According to CHGNet 0.3.0 (machine-learned potential), an isolated sheet of In6Te5S (remark: doubtful: the cell and its end members may not have kept one structure) has a mixing energy relative to isostructural InTe and InS sheets of 2.402 meV per atom.

At the DFT (PBEsol) level, neutral phosphorus on the boron site (PB) (site 2 of 2) in AlB2P3 (space group P3m1) (24-atom supercell, referenced to the pure elements) shows a formation energy E_f of 1.94 eV.